Calculated properties

[r2SCAN] tetragonal Sr₂(HF)₂(HF₂)₂(PF₆)F (P4₁22): n-type DOS effective mass = 0.60 m₀, effective density of states at the conduction band edge at 300 K = 1.2e+19 per cm³, CB1–CB2 separation = 0.25 eV, hole effective mass = 22 m₀, hole DOS mass m_dh = 16 m₀, 300 K effective density of valence-band states N_V = 1.5e+21 per cm³